BaSr2F8 in Cm by r²SCAN → depth of the opposite-spin VBM below the overall VBM 0.04 eV, opposite-spin conduction band edge above the CBM 6.70 eV